DFT results

A vacancy on the oxygen sublattice (V(O)) in Ta5LiO13 [Pc, no. 7] was studied in r²SCAN, against HSE06's band edges, where its thermal ionisation energy of the V_O donor to the conduction band equals 0.67 eV and its trap depth of the deepest defect level, relative to the nearest band edge equals 0.67 eV.

Within r²SCAN, against HSE06's band edges, a vacancy on the oxygen sublattice (V(O)) in ordered BaHf0.5Zr0.5O3 [Fm-3m, no. 225] is found to have a thermal ionisation energy of the V_O donor to the conduction band of 0.68 eV and a trap depth of the deepest defect level, relative to the nearest band edge of 1.59 eV.

A vacancy on the oxygen sublattice (V(O)) in ordered Ba0.5Sr0.5ZrO3 [Pmn21, no. 31] was studied in r²SCAN, against HSE06's band edges, where its thermal ionisation energy of the V_O donor to the conduction band equals 0.64 eV and its trap depth of the deepest defect level, relative to the nearest band edge equals 1.45 eV.

A vacancy on the oxygen sublattice (V(O)) in BaAl2O7B2 [R32, no. 155] was studied in r²SCAN, against HSE06's band edges, where its thermal ionisation energy of the V_O donor to the conduction band equals 3.86 eV and its trap depth of the deepest defect level, relative to the nearest band edge equals 2.52 eV.

Within r²SCAN, against HSE06's band edges, a vacancy on the oxygen sublattice (V(O)) in Zn2LiBO4 [I-42m, no. 121] is found to have a thermal ionisation energy of the V_O donor to the conduction band of 2.28 eV and a trap depth of the deepest defect level, relative to the nearest band edge of 2.37 eV.

O vacancy in La5Nd3O12 [I213] was studied in r²SCAN, against HSE06's band edges (remark: 4f levels left out), where its thermal ionisation energy of the V_O donor to the conduction band equals 0.88 eV, its trap depth of the deepest defect level, relative to the nearest band edge equals 2.10 eV and its acceptor level above the VBM equals 4.56 eV.

Within r²SCAN, against HSE06's band edges, O vacancy in LiInO2 [C2/m] is found to have a thermal ionisation energy of the V_O donor to the conduction band of 0.79 eV and a trap depth of the deepest defect level, relative to the nearest band edge of 0.80 eV.

Within r²SCAN, against HSE06's band edges, a vacancy on the oxygen sublattice (V(O)) in Sc2MgO4 [Fd-3m, no. 227] is found to have a thermal ionisation energy of the V_O donor to the conduction band of 1.64 eV and a trap depth of the deepest defect level, relative to the nearest band edge of 2.47 eV.

A vacancy on the oxygen sublattice (V(O)) in ordered Ba0.5Sr0.5Hf0.25Zr0.75O3 [P21/c, no. 14] was studied in r²SCAN, against HSE06's band edges, where its thermal ionisation energy of the V_O donor to the conduction band equals 0.63 eV.

A vacancy on the oxygen sublattice (V(O)) in SnHf3O8 [Cmmm, no. 65] was studied in r²SCAN, against HSE06's band edges, where its thermal ionisation energy of the V_O donor to the conduction band equals 2.02 eV and its trap depth of the deepest defect level, relative to the nearest band edge equals 2.02 eV.

A vacancy on the oxygen sublattice (V(O)) in ilmenite-type MgGeO3 was studied in r²SCAN, against HSE06's band edges, where its thermal ionisation energy of the V_O donor to the conduction band equals 2.63 eV, its trap depth of the deepest defect level, relative to the nearest band edge equals 2.74 eV and its acceptor level above the VBM equals 5.63 eV.

A vacancy on the oxygen sublattice (V(O)) in ordered Hf0.5Zr0.5O2 [I-4m2, no. 119] was studied in r²SCAN, against HSE06's band edges, where its thermal ionisation energy of the V_O donor to the conduction band equals 1.35 eV and its trap depth of the deepest defect level, relative to the nearest band edge equals 1.99 eV.